Compound	Symmetry	Case	Method	Calculated bandgap energy [eV]
NbRuIrCu	Pmmm, orthorhombic	-1.2% biaxial strain in the (001) plane	WC	0.00